r²SCAN gives tetragonal Al$_{5}$Rh$_{4}$Zr (P4/mmm, No. 123) an ε$_{1}$ at 633 nm of -3.5 and an imaginary part of the dielectric constant at a wavelength of 633 nm of 17.

r²SCAN predicts that YMg4Pd15 (P4/mmm) has an ε$_{1}$ at 633 nm of -2.1 and an imaginary part of the dielectric constant at a wavelength of 633 nm of 17.

r²SCAN predicts that tetragonal Mg$_{3}$Y$_{2}$ (P4/mmm, No. 123) has an ε$_{1}$ at 633 nm of -8.2 and an imaginary part of the dielectric constant at a wavelength of 633 nm of 16.

r²SCAN gives trigonal Sc$_{3}$CNS (P$\bar{3}$m1, No. 164) an ε$_{1}$ at 633 nm of 6.2 and an imaginary part of the dielectric constant at a wavelength of 633 nm of 6.3.

r²SCAN predicts that orthorhombic Zn$_{3}$CuY (Cmcm, No. 63) has an ε$_{1}$ at 633 nm of -13 and an imaginary part of the dielectric constant at a wavelength of 633 nm of 6.9.

r²SCAN predicts that La4RhPd3 (Pmm2) has an ε$_{1}$ at 633 nm of 0.48 and an imaginary part of the dielectric constant at a wavelength of 633 nm of 19.

r²SCAN gives orthorhombic GaMoHf (Imma, No. 74) an ε$_{1}$ at 633 nm of -0.03 and an imaginary part of the dielectric constant at a wavelength of 633 nm of 25.

r²SCAN predicts that tetragonal ZnAgBaGe$_{2}$ (I$\bar{4}$m2, No. 119) has an ε$_{1}$ at 633 nm of 3.3 and an imaginary part of the dielectric constant at a wavelength of 633 nm of 16.

r²SCAN predicts that orthorhombic Au$_{2}$CoLa$_{5}$ (Pbam, No. 55) has an ε$_{1}$ at 633 nm of -6.5 and an imaginary part of the dielectric constant at a wavelength of 633 nm of 20.

r²SCAN predicts that B2 MgPr has an ε$_{1}$ at 633 nm of -6.6 and an imaginary part of the dielectric constant at a wavelength of 633 nm of 24.

r²SCAN predicts that Sr2Ca6Ru (Fm-3m) has an ε$_{1}$ at 633 nm of -5.9 and an imaginary part of the dielectric constant at a wavelength of 633 nm of 8.1.

r²SCAN gives tetragonal CuRhFe$_{2}$ (I4/mmm, No. 139) an ε$_{1}$ at 633 nm of -6.9 and an imaginary part of the dielectric constant at a wavelength of 633 nm of 23.